First-principles data

Formula; Space group; System; Method; Remark; Result; expt.
bismuth aluminum sulfide (BiAl2S4); P4/nnc; -; derived from AMSET without the carriers' screening of phonons (r²SCAN's bands fitted to HSE06's, with spin-orbit coupling), and from the phonons' Boltzmann equation (r²SCAN+rVV10); -; maximum n-type thermoelectric figure of merit at 900 K (κ_L scaled from 300 K) 0.0496; -
CrNbO4; C2/m; -; r²SCAN+U; without scattering by spins; "r2SCAN+U phonon thermal conductivity in the a direction at 300 K from Boltzmann transport theory 13.48 W/mK; κ_lat,b (300 K, BTE, r²SCAN+U) 20.94 W/mK; lattice thermal conductivity along the c axis at 300 K (BTE, r2SCAN+U) 12.05 W/mK; lattice thermal conductivity along the most conductive direction at 300 K (BTE, r2SCAN+U) 20.94 W/mK; κ_l,avg (300 K, isotopically pure, BTE, r²SCAN+U) 15.63 W/mK"; -
Ca2GeSiN4; Pc; -; HSE06; -; calculated E_g 4.11 eV; -
HfTaPt6 intermetallic; P63/mmc; -; r²SCAN, for the best-conducting or the mean polarisation; above a zero of ε1 at 0.36 eV that is too damped to count; lowest plasmon energy ħω_p (highest-conductivity or averaged polarization) 13.94 eV; -
Mg3BiSb; P3m1; -; derived from perturbation theory for the dielectric response (r²SCAN); -; "refractive index for light polarised along the slowest principal axis 3.74; average Sb BEC -3.49 e"; -
bismuth indium sulfide (Bi3InS6); P21/m; -; optB86b-vdW; -; "crystallographic density D_x 6.08 g cm⁻³; formation energy ΔE_cp relative to the most competing phases 17 meV/atom"; -
PtSi3P2; P1; -; HSE06 with spin-orbit coupling where it matters, at 300 K; -; HSE06 electron DOS mass 0.37 m₀; -
bismuth aluminum sulfide (Bi4Al2S9); P-3c1; -; HSE06+D3; -; calculated E_g 1.38 eV; -
wurtzite-derived Mg2PN3; -; -; r²SCAN+rVV10; -; incompressibility 164 GPa; -
Ga2SiTe; I-42d; -; r²SCAN+rVV10; -; "crystallographic density D_x 4.80 g cm⁻³; formation energy ΔE_cp relative to the most competing phases 28 meV/atom; cohesion energy 3.52 eV per atom"; -
Pd4Ga3Ge; R3; -; r2SCAN; -; "crystallographic density D_x 9.85 g cm⁻³; formation energy ΔE_cp relative to the most competing phases 16 meV/atom; cohesion energy 4.18 eV per atom; density of states at the Fermi level 0.20 per eV per atom"; -
pseudowollastonite-type SrSiO3; -; -; Boltzmann equation in the hybrid HSE06; -; "coherence (tunnelling) conductivity normalised to total κ_L at 300 K (HSE06 + BTE) 15.01 %; κ_lat anisotropy (most conductive over least conductive direction) at T = 300 K in HSE06 1.4; phonon thermal conductivity κ_ph at 300 K in the direction of poorest heat conduction, calculated with HSE06 2.07 W/mK; mean phonon Γ/ω (HSE06, 300 K) 2.8 %; average κ_L at 300 K (HSE06, BTE) 2.38 W/mK"; -
Ga2Te2S; Cc; -; r²SCAN+rVV10; -; heat of formation -0.51 eV per atom; -
SrAg2Sn2; I4/mmm; (103) surface; r²SCAN+rVV10; -; E_surf 0.76 J m-2; -
yttrium copper selenide (YCu3Se3); R-3; -; HSE06; -; "calculated E_g (direct) 2.06 eV; calculated electronic band gap E_g with SOC included 1.86 eV"; YCu3Se3 (trigonal, P-3): band gap = 0.88 eV (thermal gap from conductivity)
silver copper tin telluride (AgCuSnTe3); Cc; -; HSE06; -; calculated E_g (direct) 0.23 eV; -
(210)-oriented Heusler ScNi2Al surface; -; no spin; PBEsol; -; E_surf 2.04 J m-2; -
cadmium titanium oxide (CdTi2O5); Cmcm; -; r²SCAN+rVV10; -; magnetization M 0.00 μB per atom; -
copper manganese telluride (Cu2MnTe3); P21/m; -; Meep, on r²SCAN; -; "ER of the wire-grid polarizer (WGP) at 248 nm 35.8 dB; optical transmission through the wire-grid polarizer (WGP) at 248 nm 44 %"; -
Mg3ZnTe4; I-42m; temperature: 900, bands: hse06, carriers: holes, doping: 19; perturbation theory (r²SCAN); -; high-frequency dielectric constant used as input to AMSET 5.5; -
α-quartz-type FePO4; P3121; -; PBEsol+DMFT at 600 K with no U on the anions, paramagnetic, at long wavelengths; -; zero-frequency electronic refractive index n(0) within DMFT 1.625; FePO4 (heterosite, Pnma): refractive index = 1.91 (at 589 nm, greatest principal value, natural mineral, may contain Mn)
K3AuO; Pm-3m; (211) surface; r2SCAN; -; E_surf 0.35 J m-2; -
CdP4; P21/c; (100) surface; r2SCAN; -; E_surf 0.46 J m-2; -
Hg2ZnS3; Cmc21; -; r²SCAN's bands fitted to HSE06's (with spin-orbit coupling); -; E_CBM − E_VBM of the bands used (HSE06+SOC) 1.25 eV; -